Simulation summary

According to LMBJ, Ga$_3$In$_3$Sc$_2$N$_8$ (P3m1) has an orientationally averaged effective hole mass (harmonic average) of 0.692 m_e.

At the LDA+SOC level, LuLiSTe (P3m1) shows an orientationally averaged effective hole mass (harmonic average) of 0.275 m_e.